First-principles data

Calculations on randomly distributed substitutional Rh on Al sites in Rh-Al compound RhAl [Pm3̄m] (concentration 12% on the aluminum sublattice, 6.1 per 100 sites overall) with DFT (PBEsol) yield a shortest distance from Al to the nearest Al of 2.84 Å, a shortest distance from Al to the nearest Rh of 2.44 Å and a shortest distance from Rh to the nearest Rh of 2.56 Å.
Calculations on a defect pair of a vacant Si site and a vacant C site in beta-SiC (3C polytype, charge 0, spin 1, about C3v symmetry, nucleus: Si with 4 C at 1.88 to 1.89 Å, 4.65 Å from the atom with the most spin, mean of 3 alike) with hybrid DFT (HSE06) (remark: the isotropic part lacks core polarization) yield an isotropic ²⁹Si hyperfine coupling a of -1.50 MHz and an axial ²⁹Si hyperfine coupling b (A∥ = a + 2b) of -0.32 MHz.
Calculations on the reaction Hf(NMe2)4 → Hf(NMe2)3* + NMe2* (Hf(NMe2)4 = tetrakis(dimethylamido)hafnium) at a full inhibitor layer of pyridine (bound by pyridine → C5H4N* + ½ H2; 4.7 per nm²) on bare W(110) slab (1.48 nm² supercell) with optB88-vdW//r2SCAN+rVV10 (remark: not checked against measurements; a higher saddle may lie on the way; an unconfirmed saddle; the inhibitors move aside, over an unknown barrier) yield a transition-state energy (relative to the separated reactants) of 2.55 eV, an activation barrier (from the adsorbed state) of 3.40 eV and a shift of the transition-state energy by the inhibitor (inhibited less uninhibited surface, each at its best site) of 5.51 eV.
Calculations on the dissociation of an isolated CF₂ICF₂I molecule into CF₂ICFI and F⁻ upon capture of a free electron (parent molecule: tetrafluoro-1,2-diiodoethane) with ωB97M-V//ωB97X-D3(BJ) (remark: not checked against measurements) yield a thermochemical threshold energy at 0 K of 1.51 eV.
Calculations on an O atom (bonded to 3 In and 1 Ga; to 4 In and 1 Ga without the defect; 2.87 Å from the defect) at an O vacancy holding two H (charge +2; as one H on metal and a hydroxyl; the missing O was bonded to 4 In; nearest metals In at 2.1 Å, In at 2.2 Å, In at 2.3 Å, In at 2.6 Å and In at 3.6 Å) in amorphous In-Ga oxide (In:Ga = 2:1) with DFT (r2SCAN) (remark: not checked against measurements; a learned potential made the glass; without the cell's charged background, about 0.2 eV higher per unit of positive charge; with the core hole its sign may differ) yield an initial-state O 1s binding-energy shift (relative to its element's mean in the defect-free film) of 0.03 eV and an initial-state O 1s binding-energy shift (relative to the same atom without the defect) of 0.06 eV.
Calculations on a Si atom (bonded to 3 O at 1.63 to 1.65 Å and 1 Si at 2.47 Å; 1.4 Å from the defect's centre; 5.9 Å into the amorphous SiO2 from the interface) at an O vacancy (charge 0; 5.6 Å into the amorphous SiO2 from the interface) in a stack of SiO2 on Si0.75Ge0.25(001) strained to Si with r2SCAN ΔSCF on HSE06 geometries (remark: atoms' shifts narrowly missed their lab check; one small model of the interface; the alloy is an ordered stand-in; the frozen core made Si's shifts 12% too large in test molecules; includes this model's interface dipole) yield a core-level Si 2p binding-energy shift (relative to the mean line inside the Si0.75Ge0.25 without the defect) of 3.64 eV.
With r2SCAN with HSE06 band edges, we obtain for Ga on Si's site in alpha-Si3N4 [P31c] (on the 6c site with 4 N neighbours at a mean 1.73 Å, in the growth that favours it most, with chemical potentials relative to the elements of -0.27 eV for Ga and -1.6 eV for Si) (remark: not checked against measurements) a formation energy with Fermi level at valence band top (charge -1) of 3.47 eV and a formation energy with Fermi level in mid gap of 0.41 eV.
With DFT-LDA, we obtain for Dy-doped m-ZrO₂ (P21/c), 18.8 cat% Dy, with 4.69% compensating O vacancies (fully relaxed, single Zr₂₆Dy₆O₆₁ SQS) (remark: not checked against measurements) a mean optical permittivity of 5.04.
With ωB97M-V without VV10//ωB97X-D3(BJ), we obtain for gaseous SnCl2(OiPr) (name: dichloro(isopropoxo)tin) a dipole moment of 2.91 D.
With DD-PBE0 on HSE06 geometries, we obtain for interstitial O next to interstitial O in monoclinic HfO2 [P21/c] (charge +1, spin 1/2, about C1 symmetry, nucleus: Hf with 8 O at 2.08 to 2.26 Å, 2.21 Å from the atom with the most spin) (remark: the isotropic part lacks core polarization) an isotropic ¹⁷⁷Hf hyperfine coupling a of -13.9 MHz and an axial ¹⁷⁷Hf hyperfine coupling b (A∥ = a + 2b) of -0.48 MHz.
With DFT (r2SCAN), we obtain for interstitial H in non-crystalline In-W oxide of metal ratio In:W = 14:1 (q = +1, hydroxyl site: O coordinated by In (2.23 Å), In (2.23 Å), In (2.31 Å), next O 2.36 Å away from H) (remark: a learned potential made the glass; this method's wavenumbers just missed their lab check) a harmonic O-H stretch wavenumber of 3695 cm-1, a O-H bond length of 0.969 Å and a Bader charge of H of 0.56 e.
With ωB97M-V/SMD//B3LYP-D4 with no outer waters, we obtain for [Ti(HCO₃)(OH)₃(H₂O)₂](aq) (distorted octahedral, singlet, ligand bound by 1 O, protonated at O; ligand, in any protonation state: carbonate) a HOMO energy of -10.742 eV, a LUMO energy (may be a diffuse state) of 0.504 eV, a continuum solvation energy of -190.0 kJ/mol and a dipole moment of 17.17 D.